crystal, symmetry, theory, formation energy [eV/atom]
NaAgBeSiS4, "I-4, No. 82", r2SCAN, -0.90
Mg2CdZn2S5, "Pm, No. 6", r2SCAN, -1.20